First-principles data

compound, system, functional, remark, ¹⁷O quadrupolar coupling constant C_Q [MHz]
amorphous InGaZnO₄ with a low mass density of 5.24 g cm⁻³, "O atom (bonded to 1 Ga and 3 Zn; to 1 Ga and 2 Zn without the defect; 3.07 Å from the defect) at an O vacancy holding one H (charge +1; as H on metal; the missing O was bonded to 2 In and 2 Zn; nearest metals Zn at 1.7 Å, In at 2.3 Å, Zn at 2.4 Å, In at 2.8 Å and Zn at 4.3 Å)", LAK on r2SCAN geometries, such values missed their lab check; a learned potential made the glass; includes a lasting rearrangement of the glass, -1.57